In the lab, bulk Te (hexagonal, P3121) shows a band gap of 0.33 eV. Within r2SCAN, the (0001) surface of trigonal Te [P3121] (6.0 Å film) is found to have a calculated min. direct gap of 0.966 eV.
Within HSE06@PBE, the (112̄0) face of ordered Cd₀.₅Hg₀.₅BeS₂ [P3m1] (9.3 Å film) is found to have a calculated min. direct gap of 2.558 eV.
The (100) face of Cd₃SeS₂ [Imm2] (6.3 Å film) was studied in HSE06@PBE, where its calculated min. direct gap equals 2.519 eV.
Within HSE06, the (110) face of SnPbS₂ [P4/mmm] (11.8 Å film) is found to have a calculated min. direct gap of 1.538 eV.
Within LDA, the (112̄0) face of Sr₂CaF₆ [P3̄m1] (7.9 Å film) is found to have a calculated min. direct gap of 5.792 eV.
The (100) face of Al₂NP [P4̄m2] (16.0 Å film) was studied in rSCAN, where its calculated min. direct gap equals 1.546 eV.
A two-dimensional (2D) nanosheet of TiSnS₄ [C2/m] (3 layers) was studied in r2SCAN+rVV10, where its calculated min. direct gap equals 0.911 eV.
Experiment gives bulk As2O3 (monoclinic, P21/c) a band gap of 4.0 eV. Within HSE06@PBE, a two-dimensional (2D) nanosheet of claudetite I (arsenic(III) oxide) (2 layers) is found to have a calculated min. direct gap of 5.385 eV.